First-principles data

Q: What does GGA-PBEsol give for the rhodium indium gallium sulfide Rh3InGaS2 in R-3m?
A: The B0 is 127 GPa.

Task: estimate the EAM (force field) result for Pt2Cu3Al2 intermetallic in R3m (remark: doubtful: it relaxed to a cell whose proportions differ from the given one's by over 8%).
Answer: B0 131 GPa

Task: estimate the GGA-PBEsol result for Zr2IrP in P21/m.
Answer: B0 175 GPa

Q: What does SevenNet-l3i5 (machine-learned potential) give for Ir6Pt4NiPd intermetallic in P-1?
A: The B0 is 300 GPa.

Task: estimate the GGA-PBEsol result for Pd2Ni2AgIn5 intermetallic in P3m1.
Answer: B0 112 GPa

Task: estimate the PET-OMat-S (machine-learned potential) result for AuAg4In intermetallic in C2/m.
Answer: B0 89 GPa

Task: estimate the PET-MAD-S 1.6+D3(BJ) (machine-learned potential) result for RhSbSe4 in C2/m.
Answer: B0 42 GPa

Task: estimate the MACE-MPA-0 (machine-learned potential) result for Bi4PtNiRu2Ti4 in I-4.
Answer: B0 119 GPa

Q: What does SevenNet-0 (machine-learned potential) give for MnCuGa intermetallic in P63/mmc?
A: The B0 is 84 GPa.

Task: estimate the GGA-PBEsol result for CdPb3S2Se2 in R-3m.
Answer: B0 62 GPa

Task: estimate the r2SCAN meta-GGA result for B2 RhY.
Answer: B0 117 GPa

Task: estimate the GAM result for Ca4Po3Te in Pm-3m.
Answer: B0 29 GPa

Task: estimate the GGA-PBEsol result for CdGeTeO6 in P312.
Answer: B0 130 GPa

Task: estimate the MACE-MPA-0 (machine-learned potential) result for Ba4Cu8Te5Se3 in Pm.
Answer: B0 49 GPa

Q: What does r2SCAN meta-GGA give for ordered Na0.5Li0.5BC in Pmm2?
A: The B0 is 150 GPa.

Q: What does HSE06 hybrid DFT give for BaSr2CaSb2O in I4mm?
A: The B0 is 36 GPa.

Q: What does HSE06 hybrid DFT give for Mg2CdSc6In3 intermetallic in C2/m?
A: The B0 is 66 GPa.

Q: What does r2SCAN meta-GGA give for Sc6Bi3Te2S in C2/m?
A: The B0 is 68 GPa.

Q: What does MACE-MPA-0 (machine-learned potential) give for Zn3Al4Ga intermetallic in R-3m?
A: The B0 is 68 GPa.

Q: What does EAM (force field) give for CuNi5Ag6Al4 intermetallic in Fmm2?
A: The B0 is 114 GPa.

Task: estimate the MACE-MPA-0 (machine-learned potential) result for Au2AgZn4 in R-3m.
Answer: B0 84 GPa

Q: What does SevenNet-l3i5 (machine-learned potential) give for Co5CuAl6 in Cmmm?
A: The B0 is 168 GPa.

Task: estimate the HSE06 hybrid DFT result for the rubidium gold sulfide RbAuS2 in P4/mbm.
Answer: B0 25 GPa

Q: What does SevenNet-0 (machine-learned potential) give for Sr2CsO6I in R3?
A: The B0 is 58 GPa.